Simulation summary

When N-site-doped AlN (P63mc, [Te]/([Te]+[N]) = 2.78%, N_Te = 1.3×10²¹ cm⁻³) (periodic array of neutral dopants, undoped r2SCAN lattice, site symmetry m, no SOC) is calculated with HSE06 on r2SCAN geometries (remark: not checked against measurements; the valence band edge is ill-defined), the calculated mean energy of the second-lowest minority-spin in-gap impurity band relative to the VBM is 0.81 eV, the calculated lower band edge of the second-lowest minority-channel impurity band in the gap above EV is 0.60 eV, the calculated upper edge of the second-lowest minority-spin in-gap impurity band relative to the VBM is 1.13 eV, the filling of the second-lowest spin-minority impurity band within the gap is 100 %, the Te character of the second-lowest minority-spin in-gap impurity band is 42 % and the contribution from atoms neighbouring the Te impurity to the second-lowest-lying minority-spin defect band in the gap is 7.0 %.